Bi2MnMgS4Br2 in #12, (010) slab, thickness t = 7.8 Å; GGA-PBEsol (remark: not the ground state); surface energy per unit area 0.4 J/m2
Mg3Y2 in P4/mmm, neutral Mg vacancy (site 3 of 4), 40-atom cell, Y-rich; r2SCAN+SOC (remark: doubtful: it includes the strain energy of another functional's geometry); formation enthalpy 1.2 eV
TiSn3S3Se5 in Pm; rVV10 (remark: without LO-TO splitting); top zone-centre optical mode 321 1/cm
HfGa2MgO6 in #146, neutral point defect Mg_Ga (site 1 of 2), relative to the pure elements, supercell of 40 atoms; MS-PBEl (remark: doubtful: it includes the strain energy of another functional's geometry); formation enthalpy 0.3 eV
Y2Mg in #63, (001) slab, thickness t = 8.1 Å; HSE; calculated E_gap 0.0 eV
Zn2CdMg2O5 in #5, neutral point defect V_O (next to 2 Mg and 2 Zn), periodic cell with 30 atoms; HSE; calculated largest energy gap near the Fermi level 2.578 eV; calculated HOMO-LUMO energy gap ΔEHL 2.578 eV
MoTa2O6 in #136; GGA-PBEsol; volume 11 Å^3/atom
Nb2HfSb in #63, (001) slab, thickness t = 7.1 Å; AM05 (remark: doubtful: it includes the strain energy of another functional's geometry); surface energy per unit area 2.1 J/m2